Computed values

- a rearranged form of hydroxylated hexagonal La2O3(0001), with OH, after adsorbing 3.3 HCl per nm², 1.20 nm² cell: r2SCAN+rVV10 (remark: a rebuilt layer, which a real surface needn't reach) Q_Bader (mean) of added H bound to 1 O 0.58 e, r(H-O), average bond length for added H atoms bonded to 1 O 0.992 Å
- initially bare β-Si3N4(10-10), after adsorbing 6.8 HBr per nm², 1.32 nm² cell: r2SCAN+rVV10 (remark: a rebuilt layer, which a real surface needn't reach) Q_Bader (mean) of added H bound to 1 N 0.41 e, r(H-N), average bond length for added H atoms bonded to 1 N 1.014 Å
- initially bare Ge(100), with buckled dimers (p(2×2)), after adsorbing 4.7 I per nm², 1.28 nm² cell: r2SCAN+rVV10 Q_Bader (mean) of added I bound to 1 Ge -0.30 e, r(I-Ge), average bond length for added I atoms bonded to 1 Ge 2.526 Å
- hydroxylated α-Al2O3(1-102), with 4.1 terminal OH and 4.1 bridging OH per nm², after adsorbing 6.6 HF per nm², 1.22 nm² surface cell: r2SCAN+rVV10 (remark: a rebuilt layer, which a real surface needn't reach; the starting surface has a lower form) Q_Bader (mean) of added F bound to 1 Al -0.87 e, r(F-Al), average bond length for added F atoms bonded to 1 Al 1.751 Å
- GaN(101̄0) passivated by one OH on each outermost Ga and one H on each outermost N, with 1.0 HCl per nm² adsorbed, 0.99 nm² surface cell: r2SCAN+rVV10 (remark: a rebuilt layer, which a real surface needn't reach) Q_Bader (mean) of added H bound to 1 N 0.37 e, r(H-N), average bond length for added H atoms bonded to 1 N 1.012 Å
- hydroxylated rutile SnO₂ (110) surface (4.7 terminal OH/nm², 4.7 bridging OH/nm²) after Br substitution of 4.7 OH/nm², 1.29 nm² surface cell: r2SCAN+rVV10 (remark: sensitive to the slab's thickness) Q_Bader (mean) of added Br bound to 1 Sn -0.52 e, r(Br-Sn), average bond length for added Br atoms bonded to 1 Sn 2.553 Å
- hydroxylated bixbyite Y2O3(111), with 3.1 bridging OH per nm², after replacing 0.5 OH per nm² by Br, 1.94 nm² cell: r2SCAN+rVV10 Q_Bader (mean) of added Br bound to 3 Y -0.81 e, r(Br-Y), average bond length for added Br atoms bonded to 3 Y 3.096 Å
- F-decorated α-quartz SiO₂(0001) (9.7 per nm²) after adsorption of 1.4 HF per nm², 1.44 nm² surface cell: r2SCAN+rVV10 (remark: a rebuilt layer, which a real surface needn't reach) Q_Bader (mean) of added F bound to 1 Si -0.86 e, r(F-Si), average bond length for added F atoms bonded to 1 Si 1.569 Å
- diamond(111), with one H on each top C atom, after adsorbing 6.8 HF per nm², 0.88 nm² surface cell: r2SCAN+rVV10 (remark: a rebuilt layer, which a real surface needn't reach) Q_Bader (mean) of added F bound to 1 H -0.77 e, r(F-H), average bond length for added F atoms bonded to 1 H 0.960 Å